First-principles data

crystal; system; method; remark; pKa at 25 °C
the aqueous equilibrium [Au(C3H4N2)(H2O)]⁺ ⇌ [Au(C3H4N2)(OH)] + H⁺; ligand, in any protonation state: imidazole; r2SCAN-D4/SMD//B3LYP-D4 with 12 explicit outer waters; "the same calculation in ωB97M-V/SMD missed its lab check; the method's mean absolute error on like measurements is 2.6 log units"; 2.4